Fe3Co3Pd2 in P4mm, at 12 GPa
functional: DFT-r2SCAN
density of states N(E) averaged over approximately E$_F$ ± 0.2 eV: 0.446 states/eV per atom
electron spin polarization in an energy window around E$_F$: -44.75 %
maximum local spin moment: 3.077 μB

AgCo$_4$Sn$_5$ in P4/mmm
functional: DFT-r2SCAN
density of states N(E) averaged over approximately E$_F$ ± 0.2 eV: 0.328 states/eV per atom
electron spin polarization in an energy window around E$_F$: -2.18 %
maximum local spin moment: 1.011 μB

AgAu$_2$Sb in P4/mmm, on the lattice of InAu2Sb
functional: DFT (LDA)
remark: doubtful
density of states N(E) averaged over approximately E$_F$ ± 0.2 eV: 0.371 states/eV per atom
average electron speed at the Fermi level: 10.13 10⁵ m/s

Co$_2$Ga$_2$Lu in I4/mmm
functional: optB86b-vdW
density of states N(E) averaged over approximately E$_F$ ± 0.2 eV: 0.536 states/eV per atom